Formula, Space group, System, Functional, Remark, Result
clean (110) surface of tungsten, -, "butylamine adsorbed, 1.13 nm² cell", r²SCAN+rVV10, -, "shortest nitrogen–tungsten distance, from the molecule to the surface 2.28 Å; net Bader charge of the adsorbed molecule 0.01 e"
2H-MoS₂, -, "hydrogen at an interstitial site complexed with sulfur-site chlorine, 2H polytype, at the measured lattice, charge 0, Cs symmetry, local vibrational mode: the 5th highest of 5, mostly of atoms other than the defect's H, in a phonon gap", r2SCAN, "its lab check passed, but had no case like this", vibrational frequency in the harmonic approximation 249 cm^-1
hydroxylated α-cristobalite SiO₂(101) surface with a single-silanol density of 4.9 OH/nm², -, "etch step (*O)2SiF2 + H(g) → (*O)SiHF2 + *O• (H• breaking the Si-O back bond, from the Si side; once the site has reacted with 1 HF), 1.63 nm² cell", HSE06-D3(BJ)//r²SCAN+rVV10 with a ωB97M-V cluster correction, r2SCAN+rVV10 missed its lab check on barriers; semilocal DFT tends to lower or remove radicals' barriers, activation barrier relative to the adsorbed state 2.67 eV; transition-state energy relative to the separated reactants 2.66 eV; barrier height for the reverse reaction 0.80 eV; overall activation barrier (maximum energy increase from any state to a subsequent one) 2.67 eV
AlTi, "P4/mmm, No. 123", "L10 structure, in tension along [001], other stresses relaxed", PBEsol, -, true stress at 1% tensile strain 1.16 GPa; true stress at 2.5% tensile strain 2.92 GPa; true stress at 5% tensile strain 5.86 GPa; true stress at 7.5% tensile strain 8.68 GPa; true stress at 10% tensile strain 11.4 GPa; true stress at 12.5% tensile strain 14.4 GPa
gaseous GeI2⁻, -, "doublet, anion of: diiodogermylene", ωB97X-D3(BJ), -, Hirshfeld partial charge on germanium -0.22 e; Hirshfeld partial charge on each iodine atom -0.39 e; Hirshfeld spin density on Ge 0.83; Hirshfeld spin population per I atom 0.09
the gas-phase dissociative ionization e⁻ + W(CO)2(PH3) → W(CO)2 + PH3⁺ + 2 e⁻, -, -, PBE0-D3(BJ)//ωB97X-D3(BJ), not checked against measurements, thermodynamic threshold energy at 0 K 11.80 eV
a C dangling bond (backed by three Si) near the interface of SiO2 on the polar faces of 4H-SiC, -, "0.8 Å into the 4H-SiC from interface 2, the C face, (000-1), of 4H-SiC against SiO2, total charge +1, reaction: among the atoms of C-H + H in a bond of the channel, a step that breaks C-H and Si-H and forms C-H and C-Si", r2SCAN, one path at one site in one model; a more direct path may be much lower; the same calculation in HSE06 missed its lab check, "energy of the transition state relative to the neutral dangling bond alone, H2 in the gas and a hole at the valence edge of 4H-SiC -0.49 eV"
Al(dmap)Cl2 adsorbed on Al-terminated θ-CuAl2(001), -, dmap: 1-dimethylamino-2-propoxide, RPBE//rev-vdW-DF2, the same calculation in rev-vdW-DF2 missed its lab check, "chemisorption or physisorption energy (negative if bound) -0.47 eV; formation energy (against Al(s), CH4(g), H2O(g), NH3(g), HCl(g) and H2(g)) 1.63 eV"
OH overlayer on tetragonal WSi₂(112) with Si termination, -, 1.24 nm² cell, rev-vdW-DF2, the surface itself rearranges; at best metastable in rev-vdW-DF2; lies above a mixture of thinner and denser layers in rev-vdW-DF2, work function Φ at 12.9 nm⁻² 3.95 eV; average QTAIM (Bader) charge per adsorbate at 12.9 nm⁻² -0.81 e
In adatom on free-standing 1H-MoS₂ monolayer with a Mo monovacancy, -, -, rev-vdW-DF2 on r²SCAN+rVV10 geometries, not checked against measurements; a trap on the path costs more to leave; leaving the opening costs more, energy barrier for passing through the monolayer from the landing site 0.06 eV
4H-SiC, "P6₃mc, No. 186", "silicon vacancy defect complexed with carbon-site oxygen, 4H polytype, charge 0, spin 1, on the hexagonal site of C and the quasi-cubic site of Si, about Cs symmetry, nucleus: Si with 4 C at 1.82 to 1.90 Å, 1.82 Å from the atom with the most spin, mean of 2 alike, the higher in isotropic coupling's size of 2 such", HSE06, -, local spin population from Voronoi analysis 0.002 electrons; integrated s spin density inside the atomic PAW sphere -0.003 electrons; net p-electron spin within the atom's projector augmented-wave sphere -0.007 electrons; d-orbital spin population in the atom's PAW sphere 0.008 electrons
bare RuAl (110) substrate, -, "Ru atom (in O3Ru; bonded to 3 O, and to 2 Ru of the surface) of reacted RuO4 (split into O2Ru (on Al and Ru) and 2 × O (on Al and Ru)), coverage 1.00 per nm²", PBEsol ΔSCF on r²SCAN+rVV10 geometries, "its lab check passed, but had no case like this; its calibration, in a metal, may not carry over; other products may be lower; less sure for a transition metal in a compound", "Ru 3d5/2 binding energy (referenced to the Fermi level, calibrated to one measured line) 280.77 eV"